DFT results

formula; space group; system; functional; remark; result
zirconium carbide; Fm-3m; solute K atoms, rich limits from the elemental reference phases or the onset of spontaneous vacancy formation, neglecting secondary compound phases; RPBE on r2SCAN geometries; "the same calculation in r2SCAN missed its lab check; this route is in doubt"; "activation energy for Zr-vacancy-mediated diffusion at equilibrium under Zr-rich conditions, referenced to the most stable site 6.86 eV; activation energy for Zr-vacancy-mediated diffusion at equilibrium under C-rich conditions, referenced to the most stable site 5.98 eV"
zirconium disilicide; Cmcm; solute Ti atoms, rich limits from the elemental reference phases or the onset of spontaneous vacancy formation, neglecting secondary compound phases; RPBE on r2SCAN geometries; the same calculation in r2SCAN missed its lab check; "activation energy for Zr-vacancy-mediated diffusion at equilibrium under Zr-rich conditions, referenced to the most stable site 8.17 eV; activation energy for Zr-vacancy-mediated diffusion at equilibrium under Si-rich conditions, referenced to the most stable site 5.96 eV"